HSE06-D3(BJ)//r2SCAN+rVV10 gives the vacancy left by removing a top Al atom (originally bonded to 5 F) and 3 F on α-AlF$_{3}$(01-12), five-coordinated site (lateral cell area of 1.92 nm²) (remark: not checked against measurements) a change in energy once the other metal atoms can change sites of -0.31 eV.